Computed values

Rb2Zn3Sn2S8 (C222)
functional: r²SCAN
magnetization M: 0.00 μB/atom

aluminum orthoborate (P21/c)
functional: r²SCAN
magnetization M: 0.00 μB/atom

NiTi11O24 (Pmma)
functional: r²SCAN
magnetization M: 0.00 μB/atom

Li3Sb(OH)6Cl2 (R-3m)
functional: r²SCAN
magnetization M: 0.00 μB/atom

Ti2PdPb (P4/nmm)
functional: r²SCAN
remark: the magnetic order is undecided
magnetization M: 0.00 μB/atom

W3ReC4 (Pmm2)
functional: r²SCAN
magnetization M: 0.00 μB/atom

Ni5Pd4 (C2/m)
functional: r²SCAN
magnetization M: 0.63 μB/atom

ScZrAs2 (R-3m)
functional: r²SCAN
magnetization M: 0.00 μB/atom

cubic perovskite cesium magnesium chloride (Pm-3m)
functional: r²SCAN+rVV10
magnetization M: 0.00 μB/atom

Ba32Y16CuO48F15 (Cm)
functional: r²SCAN
magnetization M: 0.00 μB/atom

Zr8Ti4In4C6Bi3As (P-3m1)
functional: GGA-PBEsol
magnetization M: 0.00 μB/atom

Pt6SnBi (I4/mmm)
functional: r²SCAN
magnetization M: 0.00 μB/atom